When F on O's site next to N on O's site in cubic Y2O3 (Ia-3) (charge 0, C1 symmetry) is calculated with r²SCAN, the ⟨d(N–Y)⟩ over 4 Y neighbors of the defect N is 2.243 Å, the ⟨d(F–Y)⟩ over 2 Y neighbors of the defect F is 2.337 Å and the net spin magnetic moment is 0 μ_B.